Simulation summary

| Crystal | Case | Functional | Remark | Atomic s spin population ρs in the PAW sphere [electrons] | p-electron spin moment of the atom within its PAW sphere [electrons] | on-site d spin population (PAW sphere) [electrons] |
|---|---|---|---|---|---|---|
| amorphous InGaZnO4 of low density (5.24 g/cm³) | In atom (neighbours O at 1.98, 2.06, 2.11 and 2.20 Å; nearest metal Ga at 3.34 Å; 4.55 Å from the defect) at an O vacancy (charge +1; the missing O was bonded to 2 Ga and 2 Zn; nearest metals Ga at 1.7 Å, Ga at 1.9 Å, Zn at 2.5 Å, Zn at 3.3 Å and Zn at 3.7 Å) | LAK on r²SCAN geometries | a learned potential made the glass; this form is never the stable one in HSE06 | 0.002 | 0.001 | 0.000 |